{"compound": "monolayer ZrSe2 on a polar monolayer of α-In2Se3-type Ga2Se3", "system": "1×1 on 1×1 cells, the polar layer strained to fit, the polar layer's dipole away from ZrSe2, which lies on its sixfold side", "method": "r²SCAN+rVV10", "remark": "not checked against measurements", "E_VBM(ZrSe2) − E_vac(below the polar layer) [eV]": -4.744, "conduction band edge difference (ZrSe2 minus polar layer) [eV]": -0.292, "ZrSe2 conduction band edge position versus the vacuum level outside the polar layer's bottom surface [eV]": -3.942}